Calculated properties

At the r2SCAN+rVV10 level, Cs2ZnP2Se6 (P-1) shows a mean Bader basin volume (Cs) of 37.9 Å³, a mean Bader basin volume (Zn) of 14.1 Å³, a mean Bader basin volume (P) of 14.7 Å³ and a mean Bader basin volume (Se) of 35.4 Å³.
At the r2SCAN+rVV10 level, Y6AlTe3Se2 (C2/m, monoclinic) shows a colour CIELAB (L*) of 64, a colour CIELAB (a*) of 2, a colour CIELAB (b*) of 8 and a colour CIELAB (C*) of 8.
At the r2SCAN+rVV10 level, Ba2Pt4InBi3 (P-4m2, tetragonal) shows an interband ε2 (0.5 eV) of 56, an interband ε2 (0.75 eV) of 39, an interband ε2 (1 eV) of 25, an interband ε2 (1.25 eV) of 21, an interband ε2 (1.5 eV) of 18 and an interband ε2 (2 eV) of 15.
At the r2SCAN meta-GGA level, Ir5GaAl4 (P4/mmm, tetragonal) shows a resistivity times mean free path along worst axis of 24.9 ×10⁻¹⁶ Ω m².
According to r2SCAN meta-GGA, YCoAl (Pnma) has a log moment slope with log volume of 4.93 and a hydrostatic bulk modulus of 82.6 GPa.
At the r2SCAN meta-GGA level, Y3NiIr2Al3 (P-62m, hexagonal) shows an electrons per atom (filled shells, Y 4d) of 2.1, a band centre from the Fermi level (filled shells, Y 4d) of -2.72 eV, an electrons per atom (filled shells, Ni 3d) of 8.9, a band centre from the Fermi level (filled shells, Ni 3d) of -1.99 eV, an electrons per atom (filled shells, Ir 5d) of 8.2 and a band centre from the Fermi level (filled shells, Ir 5d) of -2.73 eV.
According to r2SCAN meta-GGA, Cu9O2(SeO3)4Cl6 (C2/m) has a nearest neighbours (Se–O) of 1.71 Å, a nearest neighbours (Cu–O) of 1.89 Å and a nearest neighbours (Cu–Cl) of 2.22 Å.
According to r2SCAN meta-GGA, Ti5Si3N (P63/mcm) has a states at the Fermi level per eV per atom of its element (Ti 3d) of 0.68, a states at the Fermi level per eV per atom of its element (Si 3p) of 0.077 and a states at the Fermi level per eV per atom of its element (N 2p) of 0.065.
At the r2SCAN meta-GGA level, TlBaSrCa2Cu3O9 (Pm, monoclinic) shows a field gradient Vzz (Tl) of -41.5 ×10²¹ V/m², a field gradient's asymmetry (Tl) of 0.52, a field gradient Vzz (Ba) of -3.48 ×10²¹ V/m², a field gradient's asymmetry (Ba) of 0.08, a quadrupole coupling size (Ba) of 19.8 MHz and a highest NQR line (Ba) of 9.93 MHz.
At the r2SCAN meta-GGA level, Sr2CaUN4 (P2/m, monoclinic) shows an electron mass (along b) of 2.1 m_e, an electron mass (at 4° from c) of 6.5 m_e and an electron mass (at 4° from the normal to the bc plane) of 32 m_e.
At the r2SCAN meta-GGA level, TiPd3Sn (Cmcm) shows a unscreened plasma energy of free electrons of 3.71 eV, a least unscreened plasma energy over polarisations of 1.71 eV, a lowest plasmon of 12.36 eV, a sunlight absorbed by an opaque piece of 46 %, a daylight through a 10 nm film of 22 % and a width of hyperbolic range of 0.00 eV.
According to r2SCAN meta-GGA, K3In3RhO8 (R-3m, rhombohedral) has a site moments (Rh) of 0.58 μB.
At the r2SCAN+U level, Ba2VO4 (P2_1/c, monoclinic) shows a volume of 17.3 Å³ per atom.
According to r2SCAN meta-GGA, Sr2Y2Ge2O (I4/mmm, tetragonal) has an electrons per atom (filled shells, O 2p) of 5.0 and a band centre from the Fermi level (filled shells, O 2p) of -5.61 eV.
According to r2SCAN meta-GGA, Rb2PtCl2F4 (I4/mmm, tetragonal) has an electron density of states mass of 1.3 m_e, an effective density of conduction states at 300 K of 3.6e+19 per cm³, a distance to the next conduction band of 0.97 eV, a hole mass of 3.1 m_e, a hole density of states mass of 5.5 m_e and an effective density of valence states at 300 K of 3.2e+20 per cm³.
At the r2SCAN meta-GGA level, Bi3SiO7 (P6_3, hexagonal) shows a magnetisation of 0.076 T and a spin polarisation at Fermi level of -71 %.
At the r2SCAN meta-GGA level, ScRhPdPt (Pmmm) shows a colour CIELAB (L*) of 78, a colour CIELAB (a*) of -3, a colour CIELAB (b*) of -6 and a colour CIELAB (C*) of 7.
At the r2SCAN+rVV10 level, Ac2MgNpS6 (P21/c) shows a formation energy of -2.19 eV per atom.
According to r2SCAN meta-GGA, W2MnFe3 (P6_3/mmc, hexagonal) has a plasma frequency of 2.99 eV, a rms Fermi velocity of 2.32 ×10⁵ m/s, a resistivity times mean free path of 13.9 ×10⁻¹⁶ Ω m², a lowest plasma frequency of 2.76 eV, a highest plasma frequency of 3.10 eV and a resistivity times mean free path along best axis of 13.7 ×10⁻¹⁶ Ω m².
At the r2SCAN meta-GGA level, Sr4Pd4O11 (P1) shows a magnetic moment of 0.00 μB per atom.
According to r2SCAN meta-GGA, Sc2MnSnC (P4/mmm, tetragonal) has a calculated band gap with spin-orbit coupling of 0.00 eV.
At the r2SCAN shifted to the HSE06 gap level, CoMnCr4S8 (F-43m, cubic) shows a refractive index at long wavelengths of 2.87, an electronic permittivity of 8.22, a refractive index at 589 nm of 3.44, an onset of direct absorption at 1 per μm of 2.31 eV, a calculated onset above band gap of 0.34 eV and an onset of direct absorption at 10 per μm of 2.40 eV.
At the r2SCAN+U level, MnPo2O6 (P2_1/c, monoclinic) shows an other spins edge below the valence band top of 0.24 eV and an other spins edge above the conduction band bottom of 0.24 eV.
At the r2SCAN meta-GGA level, CaZn2Al6 (P4/mmm, tetragonal) shows an electrons per atom (filled shells, Zn 3d) of 9.9, a band centre from the Fermi level (filled shells, Zn 3d) of -7.74 eV, an electrons per atom (filled shells, Al 3p) of 2.3 and a band centre from the Fermi level (filled shells, Al 3p) of -3.96 eV.
According to r2SCAN meta-GGA, Ca5CuGa4 (P4/mmm, tetragonal) has an absorption of a small sphere in water (400 to 700 nm) of 29 μm²/μm³ and an absorption of a small sphere in water (700 to 1350 nm) of 5.0 μm²/μm³.
At the r2SCAN meta-GGA level, Cs2Ge4O9 (P6_3/m, hexagonal) shows an electron density of states mass of 0.38 m_e, an effective density of conduction states at 300 K of 5.9e+18 per cm³, a distance to the next conduction band of 1.84 eV, a hole mass of 3.6 m_e, a hole density of states mass of 7.9 m_e and an effective density of valence states at 300 K of 5.6e+20 per cm³.
According to r2SCAN+U, Fe2(TeO3)3 (Pnma, orthorhombic) has a nearest neighbours (Te–O) of 1.91 Å and a nearest neighbours (Fe–O) of 1.99 Å.
According to r2SCAN meta-GGA, YbGaAl (P63/mmc) has an elastic constant (C11) of 161 GPa, an elastic constant (C12) of 36.0 GPa, an elastic constant (C13) of 38.0 GPa, an elastic constant (C33) of 63.1 GPa and an elastic constant (C44) of 67.9 GPa.
At the r2SCAN meta-GGA level, Y5AgZn4 (P4/mmm, tetragonal) shows an interband ε2 (0.5 eV) of 33, an interband ε2 (0.75 eV) of 27, an interband ε2 (1 eV) of 20, an interband ε2 (1.25 eV) of 18, an interband ε2 (1.5 eV) of 19 and an interband ε2 (2 eV) of 15.
At the r2SCAN+SOC level, C4H4N6O7 (P-1, triclinic) shows a valence spin splitting of 0.00 meV, a valence spin splitting coefficient α of 0.00 eV Å, a conduction spin splitting of 0.00 meV and a conduction spin splitting coefficient α of 0.00 eV Å.
According to r2SCAN meta-GGA, Rb2Li2SiO4 (P-1, triclinic) has a distance to the next valence band of 0.00 eV.
At the r2SCAN meta-GGA level, Sr3Cu4Sb4 (Immm) shows a resistivity times mean free path along worst axis of 400 ×10⁻¹⁶ Ω m².